## CaLaRhPt (Amm2)
r2SCAN meta-GGA results
calculated fundamental gap including spin–orbit effects: 0.00 eV

## La2RhPtSi4 (Amm2)
r2SCAN meta-GGA results
saturation magnetic polarisation Js: 0.054 T
degree of spin polarisation at the Fermi energy: 15 %

## Sc₂BiTe (R3m)
r2SCAN+rVV10 results
absorption cross section per unit volume of a small sphere in water from 400 to 700 nm: 12 μm²/μm³
absorption cross section per unit volume of a small sphere in water from 700 to 1350 nm: 5.7 μm²/μm³

## Na(BF₄)₂ (C2/m)
r2SCAN+rVV10 results
heat of formation: -2.78 eV atom⁻¹

## BaAg₆Sn₆ (Immm)
r2SCAN meta-GGA results
heat of formation: -0.09 eV atom⁻¹

## Rb₃AgF₆ (P2₁/c)
r2SCAN meta-GGA results
electron density-of-states effective mass: 31 mₑ
electron effective density of states (Nc) at 300 K: 4.4e+21 per cm³
energy separation to the next conduction band of the same spin: 0.00 eV
hole density-of-states effective mass: 36 mₑ
effective density of states at the valence band edge at 300 K: 5.5e+21 per cm³
E(VB) − E(VB−1) in the spin channel of the valence-band maximum: 0.00 eV

## Y₂Ir₃PtSi₄ (P4̄m2)
r2SCAN meta-GGA results
electron occupation of the 4d subshell per yttrium atom: 2.1
EF-referenced center of mass of the occupied Y 4d partial DOS: -2.98 eV
electron occupation of the 5d subshell per iridium atom: 8.1
EF-referenced center of mass of the occupied Ir 5d partial DOS: -3.55 eV
electron occupation of the 5d subshell per platinum atom: 8.9
EF-referenced center of mass of the occupied Pt 5d partial DOS: -4.69 eV

## Zn₂SeS (P3m1)
r2SCAN meta-GGA results
in-plane electron effective mass m*ab: 0.19 mₑ
electron effective mass along c: 0.17 mₑ

## thortveitite-type Mn₂As₂O₇
r2SCAN+U shifted to the HSE06 gap results
static refractive index n(0): 1.81
high-frequency dielectric constant: 3.26
n at 589 nm: 1.84
long-wavelength refractive-index anisotropy: 0.020
birefringence at 589 nm: 0.021
Abbe value: 37

## LaPt2P2 (I4/mmm)
r2SCAN meta-GGA results
electron occupation of the 5d subshell per lanthanum atom: 2.2
EF-referenced center of mass of the occupied La 5d partial DOS: -3.80 eV
electron occupation of the 4f subshell per lanthanum atom: 0.2
EF-referenced center of mass of the occupied La 4f partial DOS: -2.51 eV
electron occupation of the 5d subshell per platinum atom: 8.8
EF-referenced center of mass of the occupied Pt 5d partial DOS: -4.45 eV

## IrPdSi2 (Pmc21)
r2SCAN meta-GGA results
λ at the reflectance dip: 540 nm
reflectance at the dip: 41 %

## VPd₅Zn (P4/mmm)
r2SCAN meta-GGA results
calculated electronic band gap: 0.00 eV

## ScPdAg₂ (Pmmn)
r2SCAN meta-GGA results
electron occupation of the 3d subshell per scandium atom: 1.8
EF-referenced center of mass of the occupied Sc 3d partial DOS: -2.34 eV
electron occupation of the 4d subshell per palladium atom: 9.4
EF-referenced center of mass of the occupied Pd 4d partial DOS: -3.11 eV
electron occupation of the 4d subshell per silver atom: 9.8
EF-referenced center of mass of the occupied Ag 4d partial DOS: -5.16 eV

## LaBi2Sb2 (Cmcm)
r2SCAN+rVV10 results
spectral width of the hyperbolic regime: 0.00 eV
mean imaginary part of the interband dielectric function from 800 to 2500 nm: 43

## VRh₆Ge (P4/mmm)
r2SCAN meta-GGA results
interband imaginary permittivity ε″ at 3 eV: 20
interband imaginary permittivity ε″ at 5 eV: 6.8

## Ti₅TaSn₂ (I4/mmm)
r2SCAN meta-GGA results
net spin moment μS from a spin-orbit calculation: 1.31 μB per formula unit